PdSi (Pnma), isolated [001] wire in vacuum, 0.61 nm in diameter,, 12 atoms per repeat, as Pd6Si6, 300 K, current along the wire by RPBE on rescaled r2SCAN geometries (remark: not checked against measurements) → Sharvin conductance 1.62 G₀, G_ballistic/A 0.424 ×10¹⁵ S/m², area-normalized ballistic conductance relative to bulk 0.959, electrical conductivity normalized to the bulk value for the same constant relaxation time 0.297
ScAl (Pm-3m), isolated [110] wire in vacuum, 1.01 nm in diameter,, 20 atoms per repeat, as Al10Sc10, 300 K, current along the wire by PBEsol on rescaled r2SCAN geometries (remark: not checked against measurements) → ballistic-limit conductance (chemical potential shift Δμ = -0.2 eV) 1.42 G₀, ballistic-limit conductance (chemical potential shift Δμ = -0.1 eV) 3.26 G₀, ballistic-limit conductance (chemical potential shift Δμ = +0.1 eV) 3.13 G₀, ballistic-limit conductance (chemical potential shift Δμ = +0.2 eV) 3.45 G₀
W2N (I4_1/amd), isolated [110] wire in vacuum, 0.55 nm in diameter,, 12 atoms per repeat, as W8N4, 300 K, current along the wire by PBEsol + non-self-consistent spin-orbit coupling on rescaled r2SCAN geometries (remark: not checked against measurements; partly reconstructed from the ideal cut; functionals differ widely on its moments; its moments gain little, and may vanish with more k-points; run without spin, though it may be magnetic) → Sharvin conductance 0.916 G₀, G_ballistic/A 0.300 ×10¹⁵ S/m², area-normalized ballistic conductance relative to bulk 0.340, electrical conductivity normalized to the bulk value for the same constant relaxation time 0.0849
ZrN (Fm-3m), isolated [100] wire in vacuum, 0.45 nm in diameter,, 6 atoms per repeat, as Zr3N3, 300 K, current along the wire by PBEsol on rescaled r2SCAN geometries (remark: not checked against measurements; run without spin, though it may be magnetic) → ballistic-limit conductance (chemical potential shift Δμ = -0.2 eV) 1.00 G₀, ballistic-limit conductance (chemical potential shift Δμ = -0.1 eV) 1.02 G₀, ballistic-limit conductance (chemical potential shift Δμ = +0.1 eV) 1.98 G₀, ballistic-limit conductance (chemical potential shift Δμ = +0.2 eV) 2.01 G₀
Re (P63/mmc), free-standing 0.46 nm diameter [0001] nanowire, 5 atoms per repeat, 300 K, current along the wire by PBEsol on rescaled r2SCAN geometries (remark: not checked against measurements; the relaxation wasn't fully converged; very sensitive to the Fermi level) → Sharvin conductance 0.708 G₀, G_ballistic/A 0.335 ×10¹⁵ S/m², area-normalized ballistic conductance relative to bulk 0.218, electrical conductivity normalized to the bulk value for the same constant relaxation time 0.0580, relative contribution of the majority spin channel to the total ballistic conductance 10 %